DFT results

compound & method & remark & result \\
\hline
2D heterostructure MoS2/PdSe2 & r²SCAN+rVV10 with HSE06 band edges & - & conduction band discontinuity ΔEc (positive if higher in MoS2) -0.409 eV \\
crystalline W3VN4 on amorphous HfO2 with 4.5 O/nm² between them & r²SCAN & a learned potential made the glass; this method failed its lab check & effective work function 5.023 eV \\
AlGa3N4 (010) [wurtzite (11-20)]/CaO (100) heterojunction & r²SCAN+rVV10 with HSE06 band edges & - & valence band discontinuity ΔEv (positive if higher in AlGa3N4) 0.68 eV; conduction band discontinuity ΔEc (positive if higher in AlGa3N4) -0.89 eV \\
HfMgO3 on top of GaN & dielectric-dependent PBE0 & a learned potential made the glass & theoretical band-gap energy of the gate insulator 6.168 eV \\
ZrRh3 (100) on BaZrO3 (100) & r²SCAN+rVV10 with HSE06 band edges & this method failed a lab check: a barrier's change between two metals on one substrate & n-type Schottky barrier height 0.77 eV; p-type Schottky barrier height 3.91 eV \\
F-43m GaSb(110) on Pmmn CrSBr(001) & r²SCAN+rVV10 with HSE06 band edges & - & valence band discontinuity ΔEv (positive if higher in GaSb) 1.45 eV; conduction band discontinuity ΔEc (positive if higher in GaSb) 0.33 eV \\
Sb2S3 (101) covered by V2AlC (0001) & r²SCAN+rVV10 & - & closest atomic contact across the interface 2.24 Å; dipole-induced potential shift at the interface -0.64 eV \\
TiCoSb (110) covered by PaN (110) & r²SCAN+rVV10 & this method failed a lab check: work of separation & work per unit area to separate the interface into two free surfaces 2.44 J/m2 \\